With r2SCAN, we obtain for a Zn atom (with a share of the trapped electrons; neighbours O at 1.96, 2.05 and 2.07 Å; nearest metal In at 2.67 Å; 2.99 Å from the defect) at interstitial H (charge -1; as a hydroxyl; nearest metals Ga at 2.4 Å, Zn at 2.6 Å, In at 2.9 Å, Zn at 3.0 Å and Zn at 3.0 Å) in amorphous In-Ga-Zn-O (In:Ga:Zn = 1:3:2) (remark: a learned potential made the glass; metals trap two of the electrons, and in HSE06 such forms are almost never as stable as charge +1; includes a lasting rearrangement of the glass) a gain of s electrons in the atom's sphere (relative to the same atom without the defect) of 0.05. With r2SCAN, we obtain for a Ga atom (with a share of the trapped electrons; neighbours O at 1.88, 1.89 and 1.92 Å; nearest metal Ga at 2.60 Å; 1.68 Å from the defect) at an O vacancy holding one H (charge -1; as H on metal; the missing O was bonded to 1 In, 1 Ga and 2 Zn; nearest metals Ga at 1.2 Å, Ga at 1.7 Å, Ga at 2.8 Å, Zn at 3.0 Å and In at 3.3 Å) in InGaZnO4 quenched into the amorphous state at 3 K ps⁻¹ (remark: a learned potential made the glass; it may ionize in a larger cell; metals trap two of the electrons, and in HSE06 such forms are almost never as stable as charge +1) a gain of s electrons in the atom's sphere (relative to the same atom without the defect) of 0.11. With r2SCAN, we obtain for a Ga atom (with a share of the trapped electrons; neighbours O at 1.81, 1.91 and 1.96 Å; nearest metal Ga at 2.48 Å; 1.55 Å from the defect) at an O vacancy (charge 0; the missing O was bonded to 4 Ga; nearest metals Ga at 1.5 Å, Ga at 1.8 Å, Ga at 2.3 Å, Ga at 2.3 Å and Ga at 3.4 Å) in amorphous Ga2O3 (remark: a learned potential made the glass) a gain of s electrons in the atom's sphere (relative to the same atom without the defect) of 0.10. With r2SCAN, we obtain for an In atom (with a share of the trapped electrons; neighbours O at 2.13, 2.22, 2.26 and 2.29 Å; nearest metal In at 2.87 Å; 1.71 Å from the defect) at an O vacancy (charge 0; the missing O was bonded to 3 In; nearest metals In at 1.7 Å, In at 1.9 Å, In at 2.3 Å, In at 3.1 Å and Ga at 3.3 Å) in amorphous In-Ga-Zn-O (In:Ga:Zn = 2:1:1) (remark: a learned potential made the glass) a gain of s electrons in the atom's sphere (relative to the same atom without the defect) of 0.14. With r2SCAN, we obtain for a Ga atom (with a share of the trapped electrons; neighbours O at 2.02, 2.06 and 2.12 Å; nearest metal Ga at 2.85 Å; 3.99 Å from the defect) at interstitial H (charge -1; as a hydroxyl; nearest metals Zn at 2.4 Å, Ga at 2.5 Å, Zn at 2.6 Å, Ga at 2.7 Å and Zn at 2.7 Å) in amorphous In-Ga-Zn-O (In:Ga:Zn = 1:2:1) (remark: a learned potential made the glass; it may ionize in a larger cell; metals trap two of the electrons, and in HSE06 such forms are almost never as stable as charge +1) a gain of s electrons in the atom's sphere (relative to the same atom without the defect) of 0.29. With r2SCAN, we obtain for a Zn atom (with a share of the trapped electrons; neighbours O at 1.97, 2.01 and 2.11 Å; nearest metal Ga at 2.57 Å; 3.63 Å from the defect) at interstitial H (charge -1; as a hydroxyl; nearest metals Zn at 2.4 Å, Zn at 2.5 Å, In at 2.7 Å, Zn at 2.8 Å and Zn at 3.3 Å) in amorphous In-Ga-Zn oxide (In:Ga:Zn = 1:1:2) (remark: a learned potential made the glass; metals trap two of the electrons, and in HSE06 such forms are almost never as stable as charge +1; includes a lasting rearrangement of the glass) a gain of s electrons in the atom's sphere (relative to the same atom without the defect) of 0.05.